Calculated properties

Q: What does HISS give for O_i in amorphous InGaZnO₄ with a low mass density of 5.53 g/cm³ (at a site where it rests at charge 0 as a peroxide ion, with O bonded to Zn at 2.06 Å, Ga at 2.28 Å, In at 2.38 Å, and O bonded to Zn at 2.01 Å, In at 2.19 Å, Fermi level at the conduction band minimum, against ½O2) (remark: a learned potential made the glass; not checked against measurements, and a related check on crystals missed; a single hole may be bound too weakly; one site in one model)?
A: The E_f (q = -1) is -0.74 eV.

Task: estimate the PBE0-D3(BJ)/SMD//B3LYP-D4 result for the aqueous cleavage of the Si-O bond of Si(C(CH3)3)(OH)2-OSiH3 (a cluster model of a low-k film or a silane's monolayer) by water (associative reaction in pure water with 3 more waters included explicitly) (remark: this method missed its lab check).
Answer: Gibbs free energy of activation ΔG‡ at 25 °C for the greatest climb from the reactants or any previously reached minimum 115.3 kJ mol⁻¹ and decadic logarithm of the Eyring–Polanyi rate per bond in s⁻¹ at 25 °C in neat water -7.4

Q: What does r2SCAN give for an O atom (bonded to 4 Zn; 3.51 Å from the defect) at interstitial H (charge -1; as a hydroxyl; nearest metals Ga at 2.2 Å, Ga at 2.5 Å, Zn at 2.6 Å, Zn at 2.6 Å and Zn at 2.9 Å) in gallium zinc oxide (amorphous, 1 Ga per 5 Zn) (remark: not checked against measurements; a learned potential made the glass; it may ionize in a larger cell; metals trap two of the electrons, and in HSE06 such forms are almost never as stable as charge +1; without the cell's charged background, about 0.2 eV higher per unit of positive charge; with the core hole its sign may differ)?
A: The initial-state O 1s core-level binding energy shift relative to the O average in the defect-free film is -0.28 eV and the ΔE_B(O 1s, initial state) with respect to the same site in the defect-free cell is 0.02 eV.

Task: estimate the r2SCAN+rVV10 result for a free-standing (001) slab of tetragonal (P42/nmc) ZrO₂ with 6 cation layers (Miller indices referred to a 3.6 × 3.6 × 5.2 Å cell, 2 NH₃ adsorbed per 26 Å² surface cell on each side) (remark: not checked against measurements; it may have no barrier to the lower form; only metastable).
Answer: energy relative to the most stable structure found for this film 29 meV per cation

Task: estimate the r2SCAN+rVV10 result for ZrCl4 adsorbed on AlN(10-10), with one NH2 on each top Al and one H on each top N (coverage 1.08 per nm², intact).
Answer: adsorption-induced deformation energy of the surface 1.19 eV, adsorbate distortion energy 1.00 eV, interaction energy (E_int) of the distorted fragments, adsorbate and surface -4.35 eV, nonlocal dispersion contribution to the adsorption energy -0.51 eV, ZPE change on adsorption 0.02 eV and highest-frequency harmonic mode of the adsorbate 369 cm⁻¹

Q: What does ωB97X-D3(BJ) give for the metathesis reaction AlH(CH₃)₂ + GeH₄ → AlH₂(CH₃) + GeH₃CH₃ in the gas phase?
A: The Al-H distance (new bond, first product) is 1.59 Å, the Mayer bond order of the new Al-H bond in the first product is 0.95, the charge on Al in the first product from Hirshfeld population analysis is 0.52 e, the d(Ge–C) of the new bond in the second product is 1.95 Å, the MBO of the newly formed Ge–C bond in product 2 is 1.06 and the Hirshfeld charge of the germanium atom in the second product is 0.28 e.

Q: What does HSE06 on r2SCAN geometries give for 3C-SiC (F-43m) with B on 1.56% of the Si sites (7.6×10²⁰ cm⁻³) (periodic array of neutral dopants, at the undoped r2SCAN lattice, no spin-orbit coupling) (remark: not checked against measurements)?
A: The ΔE_VBM (doped minus undoped, host cores aligned) is 0.128 eV, the spectral weight retained by the valence band edge is 94 %, the B contribution to the valence band maximum is 1.3 %, the host-core-aligned shift of the conduction band minimum (CBM) with doping is 0.068 eV, the spectral weight P_Km(k) of the conduction band edge state is 100 % and the B share of the CB edge is 0.2 %.

Task: estimate the RPBE//r2SCAN+rVV10 result for the reaction O-H* + O-GaCl2* → (O)2GaCl* + HCl (later ligand exchange; following O-H* + GaCl3 → O-GaCl2* + HCl; the grafted Ga is bonded to one O and one OH of the surface) on a-SiO₂ slab with a surface OH concentration of 4.1 per nm² (computational cell spanning 1.45 nm^2) (remark: not checked against measurements; one patch of a glass that a learned potential made; other bonds change too).
Answer: E(separated products) − E(initial state) 1.30 eV, reaction energy to the adsorbed products, before desorption 1.06 eV and energy cost of releasing the product molecule from the surface into the gas phase 0.24 eV

Task: estimate the HSE06 result for the (O_As + Mg_Ga) complex in GaAs (gallium arsenide) (ground-state configuration in each charge state).
Answer: ΔE^f (q = 0, hydrostatic, ΔV/V_0 = -1.5%) -75 meV, ΔE^f (q = 0, hydrostatic, ΔV/V_0 = +1.5%) 65 meV, strain-induced change in formation energy of the defect in charge state 0, most favourable orientation, (001) biaxial strain of -2% -199 meV, strain-induced change in formation energy of the defect in charge state 0, most favourable orientation, (001) biaxial strain of +2% 47 meV, E_form(ε = -1%) − E_form(ε = 0), uniaxial σ ∥ [110], q = 0, lowest-energy orientation -79 meV and E_form(ε = +1%) − E_form(ε = 0), uniaxial σ ∥ [110], q = 0, lowest-energy orientation -17 meV

Task: estimate the DD-PBE0 on HSE06 geometries result for Ca on Ga's site in beta-Ga2O3 (C2/m) (charge 0, spin 1/2, on the Ga site with 6 O at a mean 2.00 Å, about C1 symmetry, nucleus: O with 3 Ga at 1.86 to 1.95 Å, 2.77 Å from the atom with the most spin).
Answer: ¹⁷O Fermi contact term -7.66 MHz, anisotropic ¹⁷O hyperfine coupling constant b (A∥ = a + 2b) -6.70 MHz, quadrupolar coupling constant χ of oxygen-17 6.72 MHz and local spin population from Voronoi analysis 0.035 electrons

Q: What does ωB97M-V/SMD//B3LYP-D4 give for Si-O bond breaking by OH⁻(aq) in SiO₂ modeled as a Si(OH)F₂-OSiH₃ cluster (associative pathway, 2 additional explicit waters, etchant concentration 1 mol/L) (remark: this method missed its lab check; the change with temperature is unreliable)?
A: The Gibbs free energy of activation ΔG‡ at 80 °C for the greatest climb from the reactants or any previously reached minimum is 54.2 kJ mol⁻¹ and the log10 k (Eyring, per bond, k in s⁻¹, 80 °C, 1 M etchant) is 4.9.

Task: estimate the PBEsol on r2SCAN+rVV10 geometries result for a wurtzite-phase Al₀.₆₇Sc₀.₃₃N(0001) layer between two molybdenum (110) contacts held at the same potential (8 cation planes thick, ordered alloy with zigzag chains of the rarer cation, at +2% biaxial strain, bcc Mo strained to fit the film, abrupt single-domain model) (remark: the same calculation in r2SCAN+rVV10 missed its lab check; the electrode is strained by up to 5.7%; includes any change in the interface's bonding).
Answer: change in electron Schottky barrier height on polarization reversal (P away from minus toward the electrode) -0.22 eV

Task: estimate the rev-vdW-DF2 result for Ru(tmm)(CO)3 adsorbed on Ru(10-15) precovered with 11.8 H per nm² (1.69 nm² cell, tmm: trimethylenemethane) (remark: a ligand is bound by another atom than usual).
Answer: intra-adsorbate Ru–O bond length 2.35 Å

Task: estimate the harmonic transition-state theory on optB88-vdW//rev-vdW-DF2 result for the reaction Ni(tmeda)Cl2* → Ni(tmeda)Cl* + Cl* on Al/Ni-terminated NiAl(110) precovered with 21.9 Ni per nm² (1.64 nm² cell, tmeda: tetramethylethylenediamine) (remark: the same calculation in rev-vdW-DF2 missed its lab check on clean surfaces' barriers; may be too fast, as any rise to the separated fragments isn't counted; further bonds break past the saddle).
Answer: reactive sticking coefficient at 300 °C (log10) 0.0

Task: estimate the rev-vdW-DF2//r2SCAN+rVV10 result for the reaction SbH3(g) → SbH2* + H* (dissociative adsorption; SbH2 goes to the In atom and H to the P atom) at the two atoms of one dimer (bare In and bare P) on clean InP(001)-(2×4), heterodimer-terminated (computational cell spanning 2.77 nm^2) (remark: not checked against measurements).
Answer: ΔE_ads of the pre-reaction complex (negative when bound) -0.48 eV and reaction energy relative to the separated reactants -1.13 eV

Task: estimate the ωB97X-D3(BJ) result for the reactant complex of the gas-phase ligand exchange WO(CH3)2F2 + Al(CH3)3 → WO(CH3)3F + Al(CH3)2F (singlet).
Answer: interatomic distance R(W-F) for the bond cleaved during the reaction 1.85 Å, W-F Mayer bond order (bond broken by the reaction) 1.06, interatomic distance R(Al-C) for the bond cleaved during the reaction 1.98 Å, Al-C Mayer bond order (bond broken by the reaction) 0.96, W–C separation for the bond created by the reaction 3.55 Å and Mayer bond order (MBO) of the W–C bond created during the reaction 0.07

Task: estimate the r2SCAN on r2SCAN+rVV10 geometries result for a Si atom (in SiH3; bonded to 3 H, and to 3 O of the surface) of the adsorbed product of the step O-H* + SiH3(NiPr2) → O-SiH3* + HNiPr2 on chlorinated α-Al₂O₃(0001), with 5.1 terminal Cl and 5.1 bridging OH per nm² (adsorbed at an areal density of 0.73/nm²) (remark: the product may have lower forms).
Answer: Bader charge on Si in the ground state 2.91 e, Bader charge on Si in the core-hole state, including the charge of the hole 2.31 e and ΔN_Bader of the adsorbate (core-hole state minus ground state, overestimates charge transfer) 0.58

Task: estimate the rev-vdW-DF2 result for an ordered monolayer of the amine C10H6F17N (R-NH2 → RNH2*, R = 1H,1H,2H,2H-perfluorodecyl) on bare WC(0001), ending in W (2.73 molecules/nm², 1 per cell) (remark: this kind of calculation missed its lab check).
Answer: coating thickness t (highest atom of the surface before coating to highest atom of the monolayer, H ignored) 11.4 Å

Task: estimate the r2SCAN result for S_P in GaP (gallium phosphide) (charge +1, atom: P with 4 Ga at 2.34 to 2.38 Å, 3.9 Å from the defect).
Answer: ground-state Bader charge of P -0.79 e and change in P Bader charge relative to the perfect crystal 0.01 e

Task: estimate the r2SCAN result for vacancy-assisted Ca migration in TiB₂ (titanium diboride) (P6/mmm, no. 191) (substitutional on the Ti site, paired with a Ti vacancy, chemical potentials limited by the elemental phases or spontaneous vacancy formation, competing compounds neglected) (remark: this method missed its lab check; may not be converged with the cell's size; diffusion in real samples may be far faster).
Answer: diffusion activation energy at the equilibrium vacancy concentration under Ti-rich conditions 11.31 eV and diffusion activation energy at the equilibrium vacancy concentration under B-rich conditions 7.94 eV

Task: estimate the r2SCAN on r2SCAN+rVV10 geometries result for reacted SiI4 (split into I3Si (on Hf and O) and I (on Hf)) on hydroxylated monoclinic HfO2(-111), with 2.3 terminal OH and 2.3 bridging OH per nm² (coverage 0.76 per nm²) (remark: other products may be lower).
Answer: adsorbate-induced vacuum level shift relative to the adsorbate-free surface 0.19 eV

Q: What does r2SCAN ΔSCF give for the (Hᵢ + Sc_Hf) complex in HfZrO₄ (HZO) (Pc, no. 7) (polar orthorhombic phase, Hf and Zr in alternate (001) planes, charge -2, atom: Sc with 7 O at 2.13 to 2.41 Å, part of the defect) (remark: such values missed their lab check, which had only other elements)?
A: The Sc 2p XPS chemical shift vs. Sc on the Hf site (q = -1) is 0.05 eV, the Sc 2p BE shift due to initial-state effects, relative to the Sc-on-Hf defect at q = -1 is 0.15 eV and the final-state contribution to the Sc 2p core-level shift relative to Sc on the Hf site in charge state -1 is -0.10 eV.

Q: What does G0W0@ωB97X-D3(BJ)//ωB97X-D3(BJ) give for gaseous GeCl3(dmae) (name: trichloro(2-dimethylaminoethoxy)germane)?
A: The ionization energy of occupied level 13, counted from the highest, degenerate levels grouped is 15.2 eV, the ionization energy of occupied level 14, counted from the highest, degenerate levels grouped is 16.2 eV, the ionization energy of occupied level 15, counted from the highest, degenerate levels grouped is 16.6 eV, the ionization energy of occupied level 16, counted from the highest, degenerate levels grouped is 17.5 eV and the ionization energy of occupied level 17, counted from the highest, degenerate levels grouped is 18.2 eV.

Q: What does G0W0@ωB97X-D3(BJ)//ωB97X-D3(BJ) give for gaseous BF(OH) (name: fluoro(hydroxo)boron) (remark: not checked against measurements)?
A: The ionization energy of occupied level 7, counted from the highest, degenerate levels grouped is 18.8 eV, the ionization energy of occupied level 8, counted from the highest, degenerate levels grouped is 20.7 eV, the ionization energy of occupied level 9, counted from the highest, degenerate levels grouped is 33.2 eV and the ionization energy of occupied level 10, counted from the highest, degenerate levels grouped is 38.3 eV.

Task: estimate the B3LYP-D4/C-PCM with no outer waters result for aqueous-phase [Ce(C₆H₆O₇)(H₂O)₅]2+ (square antiprismatic, singlet, ligand bound by 1 alcohol O and 2 carboxyl O, protonated at carboxyl O ×2; ligand, in any protonation state: citrate).
Answer: interatomic distance between Ce and the ligand's alcohol O 2.084 Å, minimum Ce–O_carboxyl bond distance 2.294 Å, max r(Ce–O) for bound carboxyl O 2.552 Å, length of the shortest Ce–OH₂ bond 2.471 Å and longest Ce–water bond distance 2.519 Å

Q: What does HSE06 on r2SCAN+rVV10 geometries give for Zn-Ti co-doped h-BN-like AlN (16.7% Zn, 16.7% Ti of cation sites), constrained to be planar (epitaxially strained to the (0001) plane of the wurtzite phase at 0% biaxial strain, single Al₃₂Zn₈Ti₈N₄₈ SQS) (remark: not checked against measurements)?
A: The ΔE vs. wurtzite film is 331.5 meV per formula unit.

Q: What does DD-PBE0 give for oxygen vacancy in amorphous In–Ge–O (In:Ge = 5:1) (mean over sites, E_F = E_CBM, vs. ½O₂) (remark: a learned potential made the glass; not checked against measurements; some of its traps are shallow in r2SCAN, and may ionise in a larger cell; at some sites another trap is over 1 eV lower)?
A: The E_f (q = 0) is 3.08 eV.

Task: estimate the r2SCAN result for InN (P63mc) with Sn on 1.39% of the In sites (4.5×10²⁰ cm⁻³) (periodic array of neutral dopants, at the undoped r2SCAN lattice, site symmetry 3m) (remark: not checked against measurements).
Answer: mean bond distance between the tin atom and its first neighbours 2.090 Å, length of the shortest bond to tin 2.088 Å, longest Sn nearest-neighbor bond length 2.094 Å, off-centre displacement of tin 0.00 Å and mean bond distance between the atom to be replaced and its first neighbours in the perfect host crystal 2.163 Å

Q: What does RPBE//rev-vdW-DF2 give for the reaction RhCp(CO)2* + O* → Rh(CO)2* + cyclo[CH(O)CHCHCHCH]* on Rh(211) (remark: a bond is so stretched that an adsorbate may be little more than its pieces; the barrier may be far too high, as the path may not begin at the reactant's lowest pose)?
A: The barrier height from the separately adsorbed reactants is 1.95 eV.

Q: What does ωB97X-D3(BJ) give for gaseous Fe(OAc)3 (name: tris(acetato)iron)?
A: The distance between the central Fe atom and a coordinating O atom is 2.048 Å, the smallest O–Fe–O bond angle is 64 degrees and the maximum O-Fe-O angle is 155 degrees.

Q: What does ωB97M-V/SMD//B3LYP-D4 give for the wet-etch step in which aqueous HF₂⁻ cleaves the Si-Si bond of the Si(OSiH₃)(SiH₃)₂-SiH₃ cluster representing the silicon underlying the native oxide (associative pathway, 3 additional explicit waters, etchant concentration 1 mol/L) (remark: this method missed its lab check)?
A: The electronic energy of the pre-reaction complex with respect to the separated reactants is -26.9 kJ mol⁻¹, the electronic energy of TS1 (Si–F bond formation and 2 H transfers) relative to the separated reactants is -8.9 kJ mol⁻¹, the electronic energy ΔE of the first intermediate (an adduct) with the separated reactants as zero is -28.8 kJ mol⁻¹, the second-transition-state electronic energy ΔE measured from the isolated reactants (Si–Si bond scission) is 10.1 kJ mol⁻¹, the relative electronic energy of the second intermediate (bond cleaved, new group at the center, separated reactants set to zero) is 14.4 kJ mol⁻¹ and the E(TS3) − E(separated reactants) for the step with 2 H transfers is 26.8 kJ mol⁻¹.

Task: estimate the harmonic transition-state theory on optB88-vdW//rev-vdW-DF2 result for the reaction HCOOH* → HCO* + OH* on Mo(110) precovered with 1.8 CH2CHCHCH2 per nm² (1.12 nm² cell) (remark: the same calculation in rev-vdW-DF2 missed its lab check on clean surfaces' barriers; the layer has a lower arrangement that the search missed; any barrier to entering the layer is left out).
Answer: log10 γ (reaction probability per gas-phase collision with the surface, no blocking by the layer, 300 °C) 0.0